DFT results

At the DFT-PBEsol level, ScLiS<sub>2</sub> (space group P3m1) (using the LiGaS<sub>2</sub> cell parameters) (remark: doubtful) shows an average distance from the Sc site to its 4 nearest neighbors of 2.391 angstrom. According to DFT-PBE, ScY<sub>2</sub>BN<sub>4</sub> (space group Cm) has an average distance from the Sc site to its 4 nearest neighbors of 2.134 angstrom. According to DFT (LDA), La3ScO6 (space group Cm) has an average distance from the Sc site to its 4 nearest neighbors of 2.045 angstrom. At the DFT-PBEsol level, AgScSSe (space group Cc) shows an average distance from the Sc site to its 4 nearest neighbors of 2.498 angstrom. At the DFT-PBEsol level, Al<sub>2</sub>ScN<sub>3</sub> (space group Cm) shows an average distance from the Sc site to its 4 nearest neighbors of 2.080 angstrom. According to DFT-PBE, AlScN<sub>2</sub>O<sub>8</sub> (space group C2) has an average distance from the Sc site to its 4 nearest neighbors of 2.105 angstrom.